First-principles data

We ran r²SCAN on the cobalt–carbon complex (Co_i–C_Si) in diamond cubic Si (charge 0, C2v symmetry, local vibrational mode: the 3rd highest of 3 found about its light atoms) (remark: further local modes may be missing) and found that its fraction of the mode's kinetic energy localized on the defect's C atom is 0.80, its higher of the kinetic energy distribution (KED) fractions for the 2 silicon atoms 1.99 Å from the defect's carbon is 0.06, its lesser of the fractional contributions to the mode kinetic energy from the 2 Si neighbours 1.99 Å away from the C of the defect is 0.06, its higher of the kinetic energy distribution (KED) fractions for the 2 silicon atoms 1.98 Å from the defect's carbon is 0.03, its lesser of the fractional contributions to the mode kinetic energy from the 2 Si neighbours 1.98 Å away from the C of the defect is 0.02 and its vibration angle of the defect's C atom from a ⟨110⟩ direction is 0 deg.